Calculated properties

Formula  Case  Theory  Remark  Result
bare Ru(0001)  reaction Ru(EtCp)2 → C14H17Ru* + H* (by C-H scission; Ru(EtCp)2 = bis(ethylcyclopentadienyl)ruthenium) at a full inhibitor layer of methanesulfonic acid (bound by MeSO3H → CH3SO3* + ½ H2; 5.7 per nm²), 1.57 nm² cell  rev-vdW-DF2//r2SCAN+rVV10  not checked against measurements; includes a rearrangement of the surface; the inhibitors move aside, over an unknown barrier  reaction energy (from the separated reactants to the adsorbed products) 0.71 eV
MoH(CO)* → Mo(CO)* + H* on Mo(110)  -  RPBE//rev-vdW-DF2  this method puts whole depositions too far uphill  reaction energy (each species adsorbed separately) 0.19 eV